Calculated properties

| Crystal | System | Theory | Remark | HOMO offset relative to the polar Pca2_1 film, with levels aligned at the anions [eV] | Conduction band edge relative to that of the polar Pca21 film, with levels aligned at the anions [eV] |
|---|---|---|---|---|---|
| Hf$_{0.5}$Zr$_{0.5}$O$_{2}$ in the tetragonal P42/nmc structure with Er replacing 6.25% of the cations, charge-balanced by vacancies on 1.56% of the O sites | on a (111) polar-phase template at +2% epitaxial strain, in its own energetically favored orientation, one Hf$_{15}$Zr$_{15}$Er$_{2}$O$_{63}$ quasirandom configuration | HSE06 on r2SCAN+rVV10 geometries | not checked against measurements; the tetragonal cell is distorted, and is tetragonal only on average; 4f levels left out | 0.00 | 0.53 |
| HfO$_{2}$:Gd (6.25 cat%) in the monoclinic P21/c phase with compensating V_O on 1.56% of sites | on a (001) polar-phase template at +1% epitaxial strain, in its own energetically favored orientation, one Hf$_{30}$Gd$_{2}$O$_{63}$ quasirandom configuration | HSE06 on r2SCAN+rVV10 geometries | not checked against measurements; 4f levels left out | -0.04 | 0.53 |
| antipolar orthorhombic Pbca HfO$_{2}$ with a neodymium cation fraction of 6.25% and a compensating oxygen-vacancy concentration of 1.56% of O sites | on a (111) polar-phase template at -2% epitaxial strain, in its own energetically favored orientation, one Hf$_{30}$Nd$_{2}$O$_{63}$ quasirandom configuration | HSE06 on r2SCAN+rVV10 geometries | not checked against measurements; 4f levels left out | -0.06 | -0.41 |
| ZrO$_{2}$ in the monoclinic P21/c structure with 1.56% O-site vacancies, uncompensated | Zr$_{32}$O$_{63}$ supercell in its lowest-energy orientation, clamped to the -2% biaxially strained (001) plane of the polar phase | HSE06 on r2SCAN+rVV10 geometries | not checked against measurements | -0.02 | -0.20 |
| antipolar orthorhombic Pbca ZrO$_{2}$ with a lanthanum cation fraction of 6.25% and a compensating oxygen-vacancy concentration of 1.56% of O sites | on a (001) polar-phase template at 0% epitaxial strain, in its own energetically favored orientation, one Zr$_{30}$La$_{2}$O$_{63}$ quasirandom configuration | HSE06 on r2SCAN+rVV10 geometries | not checked against measurements | -0.06 | 0.05 |
| orthorhombic antipolar ZrO$_{2}$ (space group No. 61, Pbca) containing tin on 6.25% of its cation sites | on a (111) polar-phase template at -2% epitaxial strain, in its own energetically favored orientation, one Zr$_{30}$Sn$_{2}$O$_{64}$ quasirandom configuration | HSE06 on r2SCAN+rVV10 geometries | not checked against measurements | -0.12 | -0.12 |